Task: estimate the PET-OMat-S (machine-learned potential) result for ordered Zn0.5Hg0.5Se0.25Te0.75 (space group Pmm2).
Answer: V/N 31.5 Å³/atom

Task: estimate the evGW0@r2SCAN result for BaSr2HfSn2O9 (space group P3m1).
Answer: computed minimum vertical band gap 5.481 eV

Q: What does r2SCAN give for InGaPSb (space group R3m)?
A: The lowest ω_opt(Γ) (< 0 if imaginary) is 34.83 cm^-1.

Task: estimate the TASK result for ScNi4Au (space group F-43m).
Answer: near-Fermi-level density of states (DOS, window half-width ≈ 0.2 eV) 0.928 states/eV per atom

Q: What does PBEsol give for Sr2AlGeP (space group P21/m)?
A: The V/N is 26.2 Å³/atom.

Task: estimate the optB88-vdW result for LaSc2In3 (space group P4/mmm).
Answer: near-Fermi-level density of states (DOS, window half-width ≈ 0.2 eV) 0.638 states/eV per atom

Q: What does r2SCAN give for BaAgI5Br (space group P1) (remark: doubtful: the average over energy may be far from the value at the Fermi level itself, and can even change the other way)?
A: The near-Fermi-level density of states (DOS, window half-width ≈ 0.2 eV) is 0.580 states/eV per atom.

Q: What does r2SCAN give for Y2ScInN4 (space group Pmm2) (-3.6% uniaxial strain along [001])?
A: The maximum first-shell Y–neighbour separation r_max is 2.424 Å and the ⟨ε⊥⟩ is 0.811 %.

Q: What does PBEsol give for BeTe (space group F-43m) (ε_biax = +1.2% in the (110) plane)?
A: The V/N is 22.4 Å³/atom.

Q: What does PBEsol give for Nb8Ag (space group I4/mmm)?
A: The bulk elastic modulus is 179 GPa.

Task: estimate the PET-OMAD-S (machine-learned potential) result for Sc6AlSn (space group P4/mmm).
Answer: elastic constant C44 49.93 GPa, Poisson's ratio (Voigt–Reuss–Hill average) 0.244, polycrystalline longitudinal sound velocity 5.249 km s⁻¹, transverse sound velocity vt of the polycrystalline aggregate 3.056 km s⁻¹ and Debye temperature from elastic constants 363.5 K

Q: What does r2SCAN give for ordered MgS0.2Se0.8 (space group I4/mmm) (ε_biax = -1.5% in the (001) plane) (remark: without LO-TO splitting)?
A: The maximum zone-center phonon frequency (no LO-TO splitting) is 315 cm^-1.